Calculated properties

We ran PET-MAD-S 1.6+D3(BJ) (machine-learned potential) on Ga$_5$P$_3$As$_2$ [#44] (remark: without LO-TO splitting) and found that its highest optical phonon frequency at Γ is 376 cm-1. When ThAg$_2$K$_2$S$_4$ [#12] (+0.8% [100] uniaxial strain) is calculated with r2SCAN meta-GGA (remark: without LO-TO splitting), the highest optical phonon frequency at Γ is 283 cm-1. We ran r2SCAN+rVV10 on InScSb$_2$S$_6$ [#160] (remark: without LO-TO splitting) and found that its highest optical phonon frequency at Γ is 338 cm-1. When BiN$_2$F$_5$ [#71] (strained +1.2% in shear between [010] and [100]) is calculated with r2SCAN+D3(BJ) (remark: doubtful: the differences between the cells may be largely numerical noise or rounding; without LO-TO splitting), the highest optical phonon frequency at Γ is 2418 cm-1. When In$_2$RhLi [#225] is calculated with PET-OMAD-S (machine-learned potential) (remark: without LO-TO splitting), the highest optical phonon frequency at Γ is 335 cm-1. When CuCdAu2Sc2 [I4/mmm, #139] is calculated with DFT (PBEsol) (remark: without LO-TO splitting), the highest optical phonon frequency at Γ is 262 cm-1. We ran PET-MAD-S 1.6 (machine-learned potential) on CuAu$_2$ [#129] (remark: without LO-TO splitting) and found that its highest optical phonon frequency at Γ is 204 cm-1. When SbTe3 [P4/mmm] is calculated with N12 (remark: without LO-TO splitting), the highest optical phonon frequency at Γ is 144 cm-1.